Ti₂Se (titanium selenide) (space group C2/m), (100)-oriented surface, 20.6 Å thick film
functional: HSE06
calculated bandgap: 0.0 eV

Sc₆Ag₅Sn intermetallic (space group Immm)
functional: PBEsol
enthalpy of formation: -0.4 eV per atom

Cd6Te4SSe (space group Cm)
functional: r2SCAN
crystal density: 5.540 g/cm^3
average nearest-neighbor distance ⟨d_NN⟩: 2.702 Å
cell length a: 16.71 Å
b: 4.513 Å
lattice parameter c: 10.69 Å
interaxial angle β in the conventional cell: 105.6 deg

Ca₂LaAg₂Ge₂ (calcium lanthanum silver germanide) (space group R3̄m), (112̄0)-oriented surface, 9.1 Å thick film
functional: HSE06
work function Φ: 3.1 eV

Co₂ZnSi (cobalt zinc silicide) (space group Fm3̄m), (110)-oriented surface, 7.9 Å thick film
functional: PBEsol
surface energy σ: 1.9 J/m^2

VPt₄S₃Se₇ (space group Cm), sheet, 2-layer stack
functional: HSE06+D3(BJ)
calculated bandgap: 0.3 eV

AuGa₅Te₈ (gold gallium telluride) (space group C2), I_Te (site 2 of 4), 1/16 substitution
functional: HSE06
remark: doubtful
substitutional energy: 0.6 eV

zinc-blende beryllium selenide, Au_Be, 1/27 substitution
functional: OFR2
remark: doubtful
net spin magnetization integrated over the cell: 0.257 μB
highest spin moment of any atom: 0.053 μB

BaCaCdPAs (space group Cmc2₁), (100)-oriented surface, 4.4 Å thick film
functional: PET-OMAD-S (machine-learned potential)
surface energy σ: 0.8 J/m^2

MgLaYAg intermetallic (space group P4mm), Zn_Mg, 1/8 substitution
functional: r2SCAN
cell length a: 3.774 Å
lattice parameter c: 7.609 Å
mean dopant-site bond length (CN = 14): 3.491 Å
ΔV_atom/V_atom: -1.160 %

LaYS3 (space group P21/m), P substituting for S (5-fold site), 1 in 24
functional: HSE06
remark: doubtful
highest spin moment of any atom: 0.531 μB

ordered TiIn₀.₅Al₀.₅ (space group P4/mmm), (110)-oriented surface, 6.1 Å thick film
functional: v2-sregTM
calculated bandgap: 0.0 eV

Zr₆Ni₂Si₅Ge (space group P1), small pair separation
functional: PBEsol
remark: doubtful: the reference from which the result counts may be unsound
pairwise interaction energy ΔE_int (positive = repulsive): -0.029 eV

MgPt₄NiPd₃ intermetallic (space group Fmm2)
functional: MACE-MPA-0 (machine-learned potential)
bulk modulus K: 179 GPa

Mg2NiO3 (space group P-3m1), neutral O vacancy (next to 3 Mg and 3 Ni), 54-atom cell, from the pure elements
functional: r2SCAN
formation enthalpy: 5.8 eV

MgV₄GaC₂ (magnesium vanadium gallium carbide) (space group P6̄m2), (112̄0)-oriented surface, 7.3 Å thick film
functional: HSE06
work function Φ: 3.5 eV